ωB97X-D3(BJ) run on gas-phase reaction of Ir(acac)(CO)2 with BCl3 to give IrCl(CO)2 and BCl2OC(CH3)(CHC(CH3)(O)) by ligand exchange, acac: acetylacetonate finished: entropy of the singlet transition state for step 2 of 2 relative to the separated reactants at 298 K and 1 bar = -168.7 J/(mol K), zero-point energy contribution to the transition-state enthalpy relative to the separated reactants (singlet pathway, step 2 of 2) = 2.1 kJ mol⁻¹
unimolecular rate theory on PBE0-D3(BJ) run on gaseous CHF3, 10 Pa in 100 Pa of N2 (remark: the same calculation in ωB97M-V missed its lab check on main-group rates) finished: log10 of the total first-order rate constant for one-step unimolecular decomposition, in s⁻¹, at 100 °C = -28.3, log10 of the total first-order rate constant for one-step unimolecular decomposition, in s⁻¹, at 200 °C = -19.6, log10 of the total first-order rate constant for one-step unimolecular decomposition, in s⁻¹, at 300 °C = -13.9, log10 of the total first-order rate constant for one-step unimolecular decomposition, in s⁻¹, at 400 °C = -10.0, temperature for a total one-step unimolecular decomposition rate of 0.01 s⁻¹ = 800 °C
r2SCAN ΔSCF on r2SCAN+rVV10 geometries run on (0001) face of wurtzite-structure ZnO after hydroxylation, carrying 5.6 OH bridges per nm², surface Zn atom (bonded to 3 O, and to N of the adsorbate; 1.6 Å below the adsorbate-free surface's top heavy atom) beside intact adsorbed aniline, coverage 0.92 per nm² (remark: the slab has an unscreened polarization field; the slab's own field lowers the top's lines by roughly 0.2 eV against the substrate's; its calibration, in a metal, may not carry over; a bond of the surface opens) finished: zinc 2p3/2 ionisation energy referred to the adsorbate-free surface's vacuum level after calibration against a single measured line = 1024.26 eV
r2SCAN+rVV10 run on atomic Cl adsorbed on fluorinated monoclinic ZrO2(001), with 7.5 bridging F per nm², coverage 0.93 per nm² finished: shortest adsorbate–surface Cl–Zr distance = 2.58 Å